{"compound": "cubic SnCoMnZr", "space_group": "F-43m, cubic", "method": "GGA-PBEsol", "lowest optical-branch frequency at the BZ center (negative for an imaginary mode) [cm⁻¹]": 196.3}